{"compound": "Fm-3m Al(110) on Cmc21 Ag5SbS4(010)", "method": "r2SCAN+rVV10 with HSE06 band edges", "remark": "this method failed a lab check: a barrier's change between two metals on one substrate", "barrier height ΦBn [eV]": 0.954, "barrier height ΦBp [eV]": 0.526}
{"compound": "LaSe (100)/Cu₆Sn₅ (110) junction", "method": "r2SCAN+rVV10", "work of separation per unit area [J/m²]": 1.45, "smallest cross-interface atomic separation [Å]": 2.95, "work function difference (LaSe minus Cu₆Sn₅) [eV]": -2.12}
{"compound": "Fm-3m MgO(100) on Pn-3m SiC2N4(100)", "method": "r2SCAN+rVV10", "smallest cross-interface atomic separation [Å]": 1.67, "interface dipole [eV]": -3.57}
{"compound": "HfSi (110)/LiRhO₂ (0001) junction", "method": "r2SCAN+rVV10", "remark": "this method failed a lab check: work of separation", "work of separation per unit area [J/m²]": 1.06}
{"compound": "Ga₀.₆Zr₀.₄O₁.₀₃N₀.₄₄/GaN stack", "method": "r2SCAN with hybrid band edges", "remark": "a learned potential made the glass", "valence band offset (GaN relative to Ga₀.₆Zr₀.₄O₁.₀₃N₀.₄₄) [eV]": -0.0760}
{"compound": "Ba₃TiS₅ (001)/Si (100) junction", "method": "r2SCAN+rVV10", "smallest cross-interface atomic separation [Å]": 2.11, "interface dipole [eV]": -2.02}
{"compound": "cubic CdSe (110)/Tm₂O₃ (110) interface", "method": "r2SCAN+rVV10 with HSE06 band edges", "remark": "4f levels left out", "valence band offset (CdSe relative to Tm₂O₃) [eV]": 1.61, "conduction band offset (CdSe relative to Tm₂O₃) [eV]": -2.64}
{"compound": "PtO₂ (100)/GaAs (110) interface", "method": "r2SCAN+rVV10 with HSE06 band edges", "valence band offset (PtO₂ relative to GaAs) [eV]": -1.12, "conduction band offset (PtO₂ relative to GaAs) [eV]": -0.315}
{"compound": "Immm Sr2PdO3(001) on Pmn21 Ag3PSe4(010)", "method": "r2SCAN+rVV10", "work of separation per unit area [J/m²]": 0.393, "smallest cross-interface atomic separation [Å]": 3.34, "interface dipole [eV]": -1.54}
{"compound": "Al2Si2O7", "space_group": "C2/c", "method": "DFT (r2SCAN)", "bulk modulus [GPa]": 146}
{"compound": "Ni(111) on LaOCl(001) (matlockite structure)", "method": "r2SCAN+rVV10 with HSE06 band edges", "barrier height ΦBn [eV]": 1.77}
{"compound": "LiOH (001)/Ge (100) junction", "method": "r2SCAN+rVV10", "work of separation per unit area [J/m²]": 0.202, "smallest cross-interface atomic separation [Å]": 2.59, "interface dipole [eV]": -0.607}
{"compound": "anti-rutile-structured Ti₂N (111) covered by Bi (0001)", "method": "r2SCAN+rVV10", "interface separation energy [J/m²]": 1.28, "θc [°]": 0, "film–substrate separation [Å]": 2.24}
{"compound": "Dy₂O₂Te (103)/InP (110) junction", "method": "r2SCAN+rVV10", "work of separation per unit area [J/m²]": 0.884, "smallest cross-interface atomic separation [Å]": 2.29, "interface dipole [eV]": -0.871}
{"compound": "PbSnO3/Pb0.5Ba0.5ZrO3 heterojunction on a (001) Pb0.5Ba0.5ZrO3 substrate", "method": "a dielectric-dependent hybrid with spin–orbit coupling", "remark": "this method failed a lab check: barrier for electrons", "conduction band offset (Pb0.5Ba0.5ZrO3 relative to PbSnO3) [eV]": 1.51}
{"compound": "TaB (010)/SrTe (100) junction", "method": "r2SCAN+rVV10", "remark": "this method failed a lab check: work of separation", "work of separation per unit area [J/m²]": 1.33}